Q: What does PBEsol give for orthorhombic perovskite ScLaO3 (ε_biax = +0.8% in the (001) plane) (remark: without LO-TO splitting)?
A: The maximum zone-center phonon frequency (no LO-TO splitting) is 650 cm-1.

Q: What does PET-OMat-S (machine-learned potential) give for Cu4ZnNb [#216] (remark: without LO-TO splitting)?
A: The maximum zone-center phonon frequency (no LO-TO splitting) is 359 cm-1.